DFT results

bare Ru(10-10), reaction MoOCl4 → MoCl4* + O*, 0.92 nm² cell; RPBE//r2SCAN+rVV10 (remark: r2SCAN+rVV10 missed its lab check on barriers; a bond of the adsorbed molecule is much longer than in the gas; a higher saddle may lie on the way; its electronic state is in doubt; r2SCAN+rVV10's magnetism here may be an artefact); surface reaction barrier starting from the adsorbed state 0.63 eV
bare Cu(111), reaction Ru(EtCp)2 → Ru(EtCp)* + EtCp* (Ru(EtCp)2 = bis(ethylcyclopentadienyl)ruthenium) at a full inhibitor layer of octylphosphonic acid (bound by OctPO3H2 → PC8H18O3* + ½ H2; 5.4 per nm²), 1.48 nm² cell, gas at 10 Pa; transition-state theory on rev-vdW-DF2//r2SCAN+rVV10 (remark: not checked against measurements; a surface atom is drawn up, over an unknown barrier; from a constrained structure, not a true saddle; the final products' energy is unknown; the inhibitors move aside, over an unknown barrier; with estimated vibrations); log10 of the net rate per site in s⁻¹ at 150 °C, for this reaction in the absence of competing ones -104.8; log10 of the net rate per site in s⁻¹ at 250 °C, for this reaction in the absence of competing ones -84.9; log10 of the net rate per site in s⁻¹ at 350 °C, for this reaction in the absence of competing ones -71.3
a-HfO₂ (6.7 OH/nm²), reaction O-H* + HfCl4 → O-HfCl3* + HCl at a full inhibitor layer of 1,2-ethanedithiol (bound by ethanedithiol + OH* → C2H5S2* + H2O; 3.3 per nm²), less one molecule per cell,, cell footprint 1.19 nm²; r2SCAN+rVV10 (remark: not checked against measurements; an unconfirmed saddle; one patch of a glass that a learned potential made); transition-state energy referenced to the reactants at infinite separation -0.33 eV; surface reaction barrier starting from the adsorbed state 0.96 eV; inhibitor-induced shift in transition-state energy (inhibited minus uninhibited surface, each at its best site) 1.31 eV
W (110), bare, tetrakis(dimethylamido)hafnium adsorbed on a full inhibitor layer of dichlorodimethylsilane (bound by SiMe2Cl2 → SiC2H6* + 2 Cl*; 2.0 per nm²), less one molecule per cell,, cell footprint 1.48 nm²; transition-state theory on optB88-vdW//r2SCAN+rVV10 (remark: not checked against measurements; with estimated vibrations); Arrhenius Ea for molecular desorption at 250 °C 1.01 eV; log10 of the rate coefficient for molecular desorption in s⁻¹ at 150 °C 7.1; log10 of the rate coefficient for molecular desorption in s⁻¹ at 250 °C 9.4; log10 of the rate coefficient for molecular desorption in s⁻¹ at 350 °C 10.9
NH₂/NH-terminated amorphous Si₃N₄ (4.3 NH₂/nm², 4.3 NH/nm²), reaction NH2* + ethanedithiol → C2H5S2* + NH3 (ethanedithiol = 1,2-ethanedithiol), cell footprint 1.16 nm²; ωB97M-V//r2SCAN+rVV10 (remark: not checked against measurements; its edge-sharing tetrahedra may be unusually reactive; one patch of a glass that a learned potential made; the slab has a lower form); ΔE_rxn (separated reactants → adsorbed products) -0.72 eV; E_des of the gaseous product 0.52 eV
amorphous Al₂O₃ with 7.2 × 10¹⁴ F atoms/cm², reaction HfCl4 → HfCl3* + Cl* at a full inhibitor layer of aniline (bound by aniline → aniline*; 0.9 per nm²), supercell area 1.11 nm², p_gas = 10 Pa; transition-state theory on ωB97M-V//r2SCAN+rVV10 (remark: not checked against measurements; one patch of a glass that a learned potential made; the slab has a lower form; with estimated vibrations); decadic logarithm of the rate coefficient in s⁻¹ for reaction out of the adsorbed state at 250 °C 10.9
(101) surface of α-cristobalite SiO₂ with 4.9 single Si-OH groups per nm², reaction O-H* + Ru(PhEt)(Et-chd) → O-Ru(Et-chd)(PhEt·H)* (Ru(PhEt)(Et-chd) = (1-ethyl-1,4-cyclohexadiene)(ethylbenzene)ruthenium), supercell area 1.63 nm², p_gas = 10 Pa; transition-state theory on HSE06-D3(BJ)//r2SCAN+rVV10 (remark: r2SCAN+rVV10 missed its lab check on sticking probabilities; a lower path may exist; with estimated vibrations); decadic logarithm of the rate coefficient in s⁻¹ for reaction out of the adsorbed state at 250 °C -6.7
2×1-reconstructed Ge(100) with both atoms of each dimer terminated by one H apiece, reaction Ge-H* + MoCl5 → Ge-Cl* + MoHCl4, cell footprint 1.28 nm²; r2SCAN+rVV10; Ge–Cl bond length of the newly formed bond in the product 2.19 Å
(2×1)-O/Mo(110) with 1/2 ML of O at 3-fold sites, reaction MoCl5 → MoCl4* + Cl*, cell footprint 1.12 nm²; rev-vdW-DF2//r2SCAN+rVV10 (remark: not checked against measurements); ΔE_rxn (separated reactants → adsorbed products) -3.62 eV
clean TiN(100), inhibitor layer of 1,3-diisopropylimidazol-2-ylidene (bound by IiPr → C9H15N2* + ½ H2), cell footprint 1.78 nm²; optB88-vdW//r2SCAN+rVV10 (remark: r2SCAN+rVV10 missed its lab check on layers' densities and losses; its electronic state is in doubt); ΔE_rxn per added molecule, 0 → 0.6 nm⁻² -1.51 eV
wurtzite-structure (B4) CoO(0001) with 5.7 bridging OH per nm², standing in for the native oxide of cobalt, reaction Mo(PhEt)2 → C16H19Mo* + H* (by C-H scission; Mo(PhEt)2 = bis(ethylbenzene)molybdenum), cell footprint 1.40 nm²; optB88-vdW//r2SCAN+rVV10 (remark: r2SCAN+rVV10 missed its lab check on barriers; a lower path may exist; a spin crossing wasn't calculated; a structure isn't fully relaxed; this method nearly closes the oxide's gap); surface reaction barrier starting from the adsorbed state 1.62 eV; transition-state energy referenced to the reactants at infinite separation 0.39 eV
amorphous WO₃ with an OH density of 4.1 nm⁻², as a model of native W oxide, reaction O-H* + Ru(EtCp)(dmpd) → O-Ru(EtCp)* + Hdmpd (Ru(EtCp)(dmpd) = (2,4-dimethylpentadienyl)(ethylcyclopentadienyl)ruthenium), supercell area 1.46 nm², p_gas = 10 Pa; transition-state theory on HSE06-D3(BJ)//r2SCAN+rVV10 (remark: not checked against measurements; one patch of a glass that a learned potential made); Arrhenius activation energy for product desorption into the gas phase at 250 °C 1.13 eV; lg(k_des/s⁻¹) for gaseous product desorption, T = 250 °C 9.4
hydroxylated wurtzite ZnO(0001), with 5.6 bridging OH per nm², reaction MoO2Cl2 → MoO2Cl* + Cl* at a full inhibitor layer of aniline (bound by aniline + OH* → C6H6N* + H2O; 4.9 per nm²), 1.44 nm² cell; HSE06-D3(BJ)//r2SCAN+rVV10 (remark: not checked against measurements; a surface atom is drawn up, over an unknown barrier; the polar slab has an unscreened field); ΔE_rxn (separated reactants → adsorbed products) 0.31 eV
Si(100)(2×1) saturated with one NH₂/H pair per dimer (all NH₂ on one side of the row), reaction Si-H* + MoOCl4 → Si-Cl* + MoHOCl3, cell footprint 1.18 nm²; optB88-vdW//r2SCAN+rVV10 (remark: not checked against measurements); ΔE_rxn (separated reactants → adsorbed products) -1.03 eV; net reaction energy with reactants and products at infinite separation -0.33 eV; E_des of the gaseous product 0.70 eV
Rh (111), bare, bis(ethylcyclopentadienyl)ruthenium adsorbed on a full inhibitor layer of (dimethylamino)trimethylsilane (bound by SiMe3(NMe2) → SiC5H14N* + ½ H2; 2.0 per nm²), cell footprint 0.99 nm²; transition-state theory on optB88-vdW//r2SCAN+rVV10 (remark: not checked against measurements; crowded by its periodic images; its electronic state is in doubt; r2SCAN+rVV10's magnetism here may be an artefact; with estimated vibrations); Arrhenius Ea for molecular desorption at 250 °C 1.20 eV; log10 of the rate coefficient for molecular desorption in s⁻¹ at 150 °C 3.9; log10 of the rate coefficient for molecular desorption in s⁻¹ at 250 °C 6.7; log10 of the rate coefficient for molecular desorption in s⁻¹ at 350 °C 8.5
bare CoSi₂(111) slab with a Si-Co-Si top trilayer, tetrakis(dimethylamido)hafnium adsorbed on a full inhibitor layer of (dimethylamino)trimethylsilane (bound by SiMe3(NMe2) → SiC5H14N* + H*; 2.7 per nm²), cell footprint 1.10 nm²; optB88-vdW//r2SCAN+rVV10 (remark: not checked against measurements); molecular E_ads, negative for exothermic adsorption -0.99 eV